Within rev-vdW-DF2, I substituting for S (site 4 of 4) in WMo3S8 (Pmm2) (1 in 16) is found to have a unit cell dimension a of 3.184 Å, a unit-cell parameter b of 12.64 Å, a c of 5.514 Å, a mean dopant–neighbour distance over the 3 closest atoms of 2.804 Å and an atomic volume change ΔΩ/Ω_0 of 3.436 %.
Within DFT-PBE, orthorhombic PbCaO2 (Pmma, No. 51) is found to have a unit cell dimension a of 4.916 Å, a unit-cell parameter b of 4.993 Å, a c of 5.466 Å, a crystallographic density D_x of 6.914 g/cm3, a nearest-neighbor distance averaged over all atoms of 2.320 Å and a smallest interatomic separation of 2.281 Å.
Magnesium substituting for silicon (site 5 of 9) in rhombohedral GeSi9 (R3m, No. 160) (substituted fraction x = 1/36) was studied in DFT-PBEsol, where its unit cell dimension a equals 3.856 Å, its c equals 47.79 Å, its mean dopant–neighbour distance over the 4 closest atoms equals 2.570 Å and its atomic volume change ΔΩ/Ω_0 equals 1.020 %.
Within DFT-PBEsol, selenium substituting for phosphorus in tetragonal LiFeP (P4/nmm, No. 129) (substituted fraction x = 1/8) is found to have a unit cell dimension a of 3.680 Å, a c of 5.862 Å, a mean dopant–neighbour distance over the 4 closest atoms of 2.296 Å and an atomic volume change ΔΩ/Ω_0 of 1.005 %.